Neutral antisite Cu on the Ag sublattice in Sc₄Pt₂AgCu in No. 166 (32 atoms/cell) was studied in r2SCAN+SOC, where its density of states N(E) averaged over approximately EF ± 0.4 eV equals 0.603 states/eV per atom.
Within HSEsol, Cu substituting for Au in Nb₃Au in No. 123 (1 of 8 replaced) is found to have a density of states N(E) averaged over approximately EF ± 0.4 eV of 0.739 states/eV per atom.
A neutral U vacancy in UIrSi3 in I4mm (25-atom cell) was studied in HSE06, where its density of states N(E) averaged over approximately EF ± 0.4 eV equals 0.281 states/eV per atom, its spin polarization around the Fermi energy equals 12.94 %, its net spin magnetization integrated over the cell equals 8.995 μB and its maximum atom-resolved spin moment equals 2.044 μB.
Within r2SCAN, Y₂IrRh₃Ge₄ in No. 21 is found to have a density of states N(E) averaged over approximately EF ± 0.4 eV of 0.435 states/eV per atom.
Within HSE06, Sb substituting for Al in CsCl-type ruthenium monoaluminide (doped with 6.25% antimony) is found to have a density of states N(E) averaged over approximately EF ± 0.4 eV of 0.543 states/eV per atom.
Ca₂AgCu₄As₃ in No. 115 was studied in PBEsol, where its density of states N(E) averaged over approximately EF ± 0.4 eV equals 0.298 states/eV per atom.
Zr₃AlN in No. 63 was studied in SG4, where its density of states N(E) averaged over approximately EF ± 0.4 eV equals 0.605 states/eV per atom.
Within PBEsol, neutral interstitial Hf in HfPdIn₂ in No. 123 (32 atoms/cell) is found to have a density of states N(E) averaged over approximately EF ± 0.4 eV of 0.474 states/eV per atom.
Within r2SCAN, Sr₄Sn₂Bi₅ in No. 10 is found to have a density of states N(E) averaged over approximately EF ± 0.4 eV of 0.435 states/eV per atom.
A neutral Ge monovacancy in TaCuGe in No. 62 (24 atoms/cell) was studied in HISS, where its density of states N(E) averaged over approximately EF ± 0.4 eV equals 0.249 states/eV per atom.
Mn3Co in I4/mmm was studied in PBEsol (remark: doubtful), where its density of states N(E) averaged over approximately EF ± 0.4 eV equals 1.099 states/eV per atom, its spin polarization around the Fermi energy equals 12.57 % and its maximum atom-resolved spin moment equals 1.711 μB.
La₄Al₃O₁₀ in No. 139 was studied in LDA, where its density of states N(E) averaged over approximately EF ± 0.4 eV equals 0.169 states/eV per atom.